Computed values

Calculations on N on Si's site near the interface of SiO2 on Si(001) (model 2) (Si side of interface 1, d = 3.1 Å) with TASK (remark: one site in one model; the same calculation in HSE06 missed its lab check) yield a transition level above valence band of Si (0/-1) of 0.77 eV.